Computed values

defect chalcopyrite CdGa2S4, V(Cd)^0 defect, 35 atoms per supercell | PBE+D3 | net magnetic moment of the simulation cell (spin only) 2 μB | largest local magnetic moment (spin contribution) 0.372 μB
TaNbO5 (space group C2/m), V(Nb)^0 defect, 28 atoms per supercell | PBE | net magnetic moment of the simulation cell (spin only) 1.001 μB | largest local magnetic moment (spin contribution) 0.346 μB
C, P(C) defect in a sheet, substitution level 1/32 | PBE | net magnetic moment of the simulation cell (spin only) 1 μB | largest local magnetic moment (spin contribution) 0.057 μB
In2Ga4As5Sb (space group P3m1), V(In)^0 defect (next to 4 As), 36 atoms per supercell | PBE (remark: doubtful: the moment doesn't fit the electron count, so bands are partly filled on this k-mesh) | net magnetic moment of the simulation cell (spin only) 0.777 μB | largest local magnetic moment (spin contribution) 0.134 μB
MoSe2, Mo(Se)^0 defect in a sheet, supercell of 36 atoms at an in-plane biaxial strain of -1% | PBEsol | net magnetic moment of the simulation cell (spin only) 2 μB | largest local magnetic moment (spin contribution) 1.618 μB
ScInAlN3 (space group P3m1), Pb(In) defect, substitution level 1/4 | PBE (remark: doubtful: the moment doesn't fit the electron count, so bands are partly filled on this k-mesh) | net magnetic moment of the simulation cell (spin only) 0.626 μB | largest local magnetic moment (spin contribution) 0.125 μB
ScB7N8 (space group Cm), neutral N vacancy (site 4 of 8), 48-atom cell | rev-vdW-DF2 (remark: doubtful) | net magnetic moment of the simulation cell (spin only) 1 μB
Li2GeO3 (space group Cmc2_1), F(O) defect (4-fold site), substitution level 1/18 | r2SCAN | net magnetic moment of the simulation cell (spin only) 1 μB | largest local magnetic moment (spin contribution) 0.137 μB